First-principles data

compound & symmetry & system & functional & remark & result \\
\hline
Ag4Al7 & C2/m & (100) surface, 9.1 Å film & HSE06 hybrid DFT & - & N(E) within ~0.2 eV of EF 0.380 states/eV per atom \\
Ca5PdAg4 & P4/mmm, No. 123 & (101) slab, film 3.5 angstroms in thickness & r2SCAN meta-GGA & - & N(E) within ~0.2 eV of EF 0.723 states/eV per atom \\
L1₂-ordered Pd3Ag & - & (111) slab, film 4.5 angstroms in thickness & rMS-RPBEl & doubtful & N(E) within ~0.2 eV of EF 1.259 states/eV per atom \\
Mg6RhAg2 & P-3m1 & (0001) surface, 8.7 Å film & DFT (PBEsol) & doubtful & N(E) within ~0.2 eV of EF 0.504 states/eV per atom \\
Pt4Ag & C2/m & - & DFT (PBEsol) & - & N(E) within ~0.2 eV of EF 1.402 states/eV per atom \\
Pt8In & I4/mmm, No. 139 & (100) slab, film 8.4 angstroms in thickness & HSE12s & - & N(E) within ~0.2 eV of EF 0.828 states/eV per atom \\
Pt2NiCu3 & C2/m, No. 12 & - & DFT (PBEsol) & - & N(E) within ~0.2 eV of EF 0.601 states/eV per atom; polycrystalline shear modulus in the Voigt-Reuss-Hill approximation 80.81 GPa; Young's modulus (Voigt–Reuss–Hill average) 215.9 GPa; VRH Poisson's ratio 0.336; polycrystalline longitudinal sound velocity 4.816 km s⁻¹; aggregate shear-wave velocity VS 2.393 km s⁻¹ \\
Ni4Cu4Zn & I4/mmm, No. 139 & (001) slab, film 3.6 angstroms in thickness & vdW-DF3-opt1 & - & N(E) within ~0.2 eV of EF 1.478 states/eV per atom \\
Sc5SbSe5 & C2/m, No. 12 & (100) slab, film 17.3 angstroms in thickness & DFT-LDA & - & N(E) within ~0.2 eV of EF 0.481 states/eV per atom \\
VRh2 & - & (100) film, about 10 Å thick, with Pt for the outermost Rh & OFR2 & - & N(E) within ~0.2 eV of EF 1.021 states/eV per atom \\
VRh2Ga & I4/mmm, No. 139 & (100) slab, film 3.9 angstroms in thickness & r2SCAN meta-GGA & - & N(E) within ~0.2 eV of EF 0.780 states/eV per atom; spin polarisation near the Fermi level 63.85 %; largest single-site spin moment (m_max) 1.431 μ_B \\
VSi2O6 & C2/c & (001) surface, 10.0 Å film & DFT (PBEsol) & - & N(E) within ~0.2 eV of EF 0.285 states/eV per atom; spin polarisation near the Fermi level 99.53 %; largest single-site spin moment (m_max) 1.192 μ_B \\
AgCuAu2Sn2 & Cmme & (110) surface, 8.0 Å film & DFT (PBEsol) & - & N(E) within ~0.2 eV of EF 0.379 states/eV per atom \\
Sr2Pt2In & C2/c, No. 15 & (010) slab, film 11.9 angstroms in thickness & DFT (PBEsol) & - & N(E) within ~0.2 eV of EF 0.436 states/eV per atom \\
Zr4FeGa & P4/mcc, No. 124 & (110) slab, film 4.6 angstroms in thickness & DFT (PBEsol) & - & N(E) within ~0.2 eV of EF 1.199 states/eV per atom \\
B2 YAl & - & (110) slab, film 7.6 angstroms in thickness & vdW-DF3-opt1 & - & N(E) within ~0.2 eV of EF 1.131 states/eV per atom \\